ωB97X-D3(BJ) predicts that gaseous AsH2(NMe2)⁺ (doublet, cation of: (dimethylamino)arsine) has a distance between the central As atom and a coordinating H atom of 1.511 Å, a distance between As and N of 1.871 Å, a θ(H–As–H) of 97 ° and a H–As–N angle of 94 °.
binary-encounter-Bethe (BEB) theory on Hartree-Fock orbitals with an ωB97M-V threshold gives gaseous Zn(OMe)2 (name: dimethoxozinc) (remark: not checked against measurements) a total ionization cross section at an incident electron energy of 10 eV of 0.0214 Å², a total ionization cross section at an incident electron energy of 12 eV of 0.429 Å², a total ionization cross section at an incident electron energy of 15 eV of 1.36 Å², a total ionization cross section at an incident electron energy of 20 eV of 3.44 Å², a total ionization cross section at an incident electron energy of 30 eV of 6.91 Å² and a total ionization cross section at an incident electron energy of 50 eV of 10.2 Å².
transition-state theory on r²SCAN+rVV10 predicts that the reaction O-H* + APTES → O-Si(OEt)2(C3H8N)* + EtOH (APTES = (3-aminopropyl)triethoxysilane) on methylated a-SiO2 representing SiOCH, with surface densities of 2.8 nm⁻² for Si-CH3 and 1.4 nm⁻² for OH (in-plane cell area 1.45 nm², pressure of the gas 10 Pa) (remark: this method missed its lab check on sticking probabilities; one patch of a glass that a learned potential made; the slab may have a lower form) has an Arrhenius activation energy of the reaction from the adsorbed state at 250 °C of 1.14 eV, a log10 of the attempt frequency for reaction from the adsorbed state in s⁻¹ at 250 °C of 11.1, a log10[k(250 °C)/s⁻¹] for the adsorbed precursor state reacting of 0.2, a log kb (base 10, backward reaction, s⁻¹) at 250 °C of 3.5 and a log10 of the reaction probability at 250 °C of -8.2.
ωB97M-V//ωB97X-D3(BJ) predicts that AlCl2(NH3)⁺ → NH3⁺ + AlCl2 (gas phase) (remark: not checked against measurements) has a D(0 K) of 5.25 eV.
LAK on r²SCAN geometries gives an In atom (bonded to 5 O; 3.98 Å from the defect) at an O vacancy (charge +2; the missing O was bonded to 2 In and 2 Zn; nearest metals Zn at 2.5 Å, Zn at 2.5 Å, In at 2.5 Å, In at 3.0 Å and Zn at 3.1 Å) in amorphous In-Ga-Zn oxide (In:Ga:Zn = 2:1:3) (remark: such values missed their lab check, which had only other elements; a learned potential made the glass) a ¹¹⁵In nuclear quadrupole coupling constant (C_Q) of 256 MHz.
harmonic transition-state theory on rev-vdW-DF2 gives the reaction acac* → CH3C(O)CHC(CH2)O* + H* on Al-terminated θ-CuAl2(001) (acac: acetylacetonate) (remark: this method missed its lab check on barriers; the surface itself rearranges) a base-10 logarithm of the forward reaction rate constant in s⁻¹ at 200 °C of 2.3, a base-10 logarithm of the forward reaction rate constant in s⁻¹ at 300 °C of 4.1, a base-10 logarithm of the forward reaction rate constant in s⁻¹ at 400 °C of 5.3 and a lg(k_rev/s⁻¹) at 300 °C, site-normalised, unit coverages of 3.1.
r²SCAN+rVV10 predicts that Cu(111) with adsorbed WCl6 and no other surface species or termination layer (molecular adsorbate, areal density 1.14 nm⁻²) has a sum of the net atomic Bader charges over the adsorbate of -0.94 e, a change in surface work function due to the adsorbate of 0.90 eV and an adsorbate magnetic moment, Hirshfeld spin analysis, magnitude of 1.43 Bohr magnetons.
PBE0-D3(BJ) predicts that gaseous [SrI2]2 has a dipole moment of 12.55 D, an energy of the highest occupied molecular orbital of -6.45 eV, a theoretical ΔE_HOMO-LUMO of 4.14 eV, a zero-point vibrational energy (ZPVE) of 6.6 kJ/mol, a standard-state entropy at 298 K of 498 J/(mol K) and a harmonic wavenumber of the strongest infrared band of 152 1/cm.
a mean-field microkinetic model on r²SCAN+rVV10//rev-vdW-DF2 (worse than guessing on published processes) predicts that thermal ALD of IrSi on Si-terminated IrSi(011) (b < a < c setting) using IrH(PF3)4 followed by SiH2Cl2 (doses: 10 Pa for 2 s then 100 Pa for 10 s, with 5 s purges) (remark: this model missed its lab check; growth from the precursor alone may be false; saturation is unsure, as dense layers rebuild the surface; no growth of IrSi; that may be false, as this functional puts deposition too far uphill; not yet steady) has a net growth per cycle (GPC) of Ir at 300 °C of 0.00 atoms/nm², a net growth per cycle (GPC) of Si at 300 °C of 0.015 atoms/nm², a net growth per cycle (GPC) of Ir at 400 °C of 0.024 atoms/nm² and a net growth per cycle (GPC) of Si at 400 °C of 0.042 atoms/nm².
PBEsol + Boltzmann transport with a constant relaxation time gives Ni3Ti-type ZrPd3 (r2SCAN-relaxed structure) (remark: the same calculation in r2SCAN missed its lab check on Hall coefficients for a constant mean free path; a component's sign depends on the scattering that is assumed) an ordinary low-field Hall coefficient RH for B ∥ a at 295 K (negative for electrons) of 13.6 ×10⁻¹⁰ m³/C, a low-field ordinary Hall coefficient RH at 295 K for B ∥ c of 31.0 ×10⁻¹⁰ m³/C and an ordinary Hall effect (OHE) coefficient averaged over orientations at 295 K (weak field, negative for electrons) of 19.4 ×10⁻¹⁰ m³/C.
HSE06 on r²SCAN geometries predicts that a Ga atom (neighbours O at 1.88, 1.89 and 1.93 Å; nearest metal Zn at 2.98 Å; 1.85 Å from the defect) with the most spin in its sphere at an O vacancy (charge +1; the missing O was bonded to 1 In and 3 Ga; nearest metals Ga at 1.8 Å, Ga at 2.1 Å, Ga at 2.5 Å, In at 2.5 Å and Ga at 3.2 Å) in a-InGaZnO (In:Ga:Zn = 1:4:1) (remark: not checked against measurements; a learned potential made the glass; this method's Ga and In couplings were 30 to 70% too small in two measured radicals; the isotropic part lacks core polarization; this form is never the stable one in HSE06) has an isotropic component of the ⁶⁹Ga hyperfine coupling tensor of 3447 MHz, a ⁶⁹Ga principal HFCC (smallest in magnitude) of 3365 MHz, an intermediate-magnitude ⁶⁹Ga A-tensor principal component of 3367 MHz and a ⁶⁹Ga HFC tensor principal value of greatest magnitude of 3609 MHz.
PBE0-D3(BJ)//ωB97X-D3(BJ) predicts that the gas-phase dissociative electron attachment e⁻ + TaCl4(dmae) → TaCl4⁻ + dmae (dmae: 2-dimethylaminoethoxo) (remark: not checked against measurements; the double hybrid and the other functionals disagree; a ground state's spin is unsure) has a 0 K thermochemical threshold energy of 2.90 eV.
a collision-limit estimate on PBE0-D3(BJ) gives the gas-phase reaction Sr(acnac)2 → Sr(acnac) + acnac (acnac: 4-methylamino-3-penten-2-onato) (remark: not checked against measurements) an upper-limit estimate of log10(k∞ / s⁻¹) at T = 200 °C of -26.5, an upper-limit estimate of log10(k∞ / s⁻¹) at T = 300 °C of -18.4 and an upper-limit estimate of log10(k∞ / s⁻¹) at T = 400 °C of -12.6.
r²SCAN+rVV10 predicts that the band of the rock of CH3 bonded to N (the 3rd highest in wavenumber of 3 such; 6 modes per cell) at the reacting site after the step O-H* + Hf(NMe2)4 → O-Hf(NMe2)3* + HNMe2 on OH/H-terminated Ge(100)-(2×1) (one of each per dimer, all OH on the same side of the dimer row) (cell area 1.3 nm²) (remark: not checked against measurements; this method's intensities are noisy on Si and Ge, and weak ones by twofold or more; the product may have lower forms) has an integrated IR absorption intensity per cell, polarised along the surface normal of 7.4 km/mol.
r2SCAN gives the Be_In-H_i associate in zinc-blende indium(III) phosphide (charge 0, C3v symmetry, atom: the defect's H, with 1 P as neighbours) (remark: further local modes may be missing) an on-site force constant along the stiffest axis (all other atoms fixed) of 19.5 eV/Å², a self-force constant along the middle principal axis with the rest of the lattice frozen of 0.88 eV/Å², a minimum principal value of the onsite force-constant tensor Φii (all other atoms clamped) of 0.87 eV/Å² and a ΔZPE (H − D, harmonic approximation) of 58 meV.
optB88-vdW//rev-vdW-DF2 predicts that the reaction Ru(hfac)* → Ru(CF3C(O)CC(CF3)O)* + H* on Ru(0001) (hfac: hexafluoroacetylacetonate) (remark: the same calculation in rev-vdW-DF2 missed its lab check) has a transition-state energy relative to the adsorbed reactant of 0.48 eV.